Compound & Symmetry & Case & Functional & Remark & Result \\
\hline
La$_{5}$Si$_{3}$O & Fmmm & - & MS0 & - & density of states within about 0.4 eV of the Fermi level 0.779 states/eV per atom \\
MgLaNiAl & Cmc2$_{1}$ & (110) facet, t$_{film}$ = 7.9 Å & hybrid DFT (HSE06) & doubtful: it includes the strain energy of another functional's geometry & surface energy 1.29 J/m² \\
BaRuPtO6 & P312 & neutral O vacancy, 27-atom cell, from the pure elements & DFT (PBEsol) & doubtful & formation energy 2.23 eV \\
Ru8SiGe3 & Pm & - & PET-OMat-S (machine-learned potential) & - & transverse speed of sound in a polycrystal 2.946 km/s; elastic Debye temperature 409.5 K \\
Ti$_{4}$GaGe$_{7}$ & C2 & aluminum atom occupying a germanium lattice site (site 1 of 5), 1 in every 28 substituted & r2SCAN+rVV10+SOC & - & density of states within about 0.4 eV of the Fermi level 0.292 states/eV per atom \\
Ba$_{6}$ScAl$_{3}$O$_{12}$ & Amm2 & - & DFT (PBEsol) & doubtful: the cell and its end members may not have kept one structure & energy of mixing from Ba3Al2O6 and Ba3Sc2O6 in the I4/mmm structure -1.196 meV/atom \\
ordered Hf$_{0.5}$Ti$_{0.5}$Te$_{2}$ & P-3m1 & iodine atom occupying a tellurium lattice site (site 2 of 4), 1 in every 24 substituted & HSE06+D3(BJ) & doubtful: it includes the strain energy of another functional's geometry & substitution energy -0.22 eV \\
TiPdAu$_{2}$ & Pmmn & (100) facet, t$_{film}$ = 9.4 Å & rev-vdW-DF2 & - & work function 5.10 eV \\
Mg$_{6}$STe$_{3}$Se$_{2}$ & C2/m & - & GLLB-SC & doubtful & electron effective mass 0.31 electron masses \\
pyrite-type SiN$_{2}$ & - & boron atom occupying a nitrogen lattice site, 1 in every 16 substituted & hybrid DFT (HSE06) & - & lattice constant a 4.460 Å; mean distance from the doped site to its nearest neighbour 1.423 Å; change in volume per atom 2.778 % \\
Be$_{17}$Ta$_{2}$ & R-3m & neutral vacancy on the beryllium sublattice (12-fold site), Ta-rich case, periodic cell with 38 atoms & DFT (r2SCAN) & - & formation energy 1.62 eV \\
ZrIrSn & P-62c & gold atom occupying an iridium lattice site (10-fold site), 1 in every 12 substituted & SCAN+rVV10 & doubtful: it includes the strain energy of another functional's geometry & substitution energy 0.29 eV \\
In$_{6}$Al$_{2}$P$_{7}$Sb & R3m & tin atom occupying an indium lattice site (site 2 of 6), 1 in every 18 substituted & SevenNet-0+D3(BJ) (machine-learned potential) & - & substitution energy 0.21 eV \\
LiAlS$_{2}$ & I-42d & - & AM05 & - & volume 19.9 Å³ per atom \\
TaMo$_{2}$CrN$_{2}$ & P4mm & oxygen atom occupying a nitrogen lattice site (next to 4 Cr, 1 Mo and 1 Ta), 1 in every 8 substituted & DFT (r2SCAN) & - & substitution energy -1.72 eV \\
Nb$_{2}$Pt & I4/mcm & (101) facet, t$_{film}$ = 6.0 Å & r2SCAN+D3(BJ)-ATM+SOC & - & work function 4.34 eV \\
Zn$_{2}$Si$_{2}$P$_{3}$As & C2 & germanium atom occupying an arsenic lattice site, 1 in every 4 substituted & DFT (r2SCAN) & - & net spin moment of the cell 0.996 μB; largest spin moment on one atom 0.248 μB \\
Ta2InSe2S2 & Imm2 & (100) surface, 6.8 Å film & PET-OMAD-S (machine-learned potential) & - & surface energy 0.99 J/m² \\
Ca$_{2}$IrO$_{4}$ & Cmmm & - & hybrid DFT (HSE06) & doubtful: it includes the strain energy of another functional's geometry & formation energy -2.05 eV per atom \\
LaScAgGa & F-43m & - & DFT (r2SCAN) & - & formation energy -0.42 eV per atom \\
La$_{2}$CrAl$_{3}$ & P6$_{3}$/mmc & manganese atom occupying a chromium lattice site, 1 in every 6 substituted & DFT (r2SCAN) & - & lattice constant a 5.849 Å; lattice constant c 9.123 Å; mean distance from the doped site to its 6 nearest neighbours 2.811 Å; change in volume per atom -0.033 % \\
MgZn$_{7}$S$_{4}$Se$_{4}$ & P1 & copper atom occupying a zinc lattice site (site 2 of 7), 1 in every 14 substituted & DFT (r2SCAN) & doubtful & net spin moment of the cell 0.308 μB; largest spin moment on one atom 0.114 μB \\
ScAgSe$_{2}$ & P2$_{1}$2$_{1}$2$_{1}$ & (100) facet, t$_{film}$ = 7.9 Å & MACE-MPA-0+D3(BJ) (machine-learned potential) & - & surface energy 0.66 J/m² \\
Rb4Al3In3 & Imm2 & - & DFT (PBEsol) & - & formation energy -0.01 eV per atom \\